DFT results

Crystal & Symmetry & Case & Method & Remark & ¹⁷O Fermi contact term [MHz] & Electron–nuclear dipolar coupling constant T for ¹⁷O (A∥ = A_iso + 2T) [MHz] \\
\hline
o-hafnium(IV) oxide & Pca21 & nearest-neighbor N(O)–Mg(Hf) pair, charge +2, spin 1/2, on the O site with 3 Hf at a mean 2.10 Å, about C1 symmetry, nucleus: O with 4 Hf at 2.12 to 2.28 Å, 2.55 Å from the atom with the most spin & r2SCAN on HSE06 geometries & the electron may be partly the host's own; in a test radical the isotropic part was over 25% off the all-electron value & -5.33 & -3.02 \\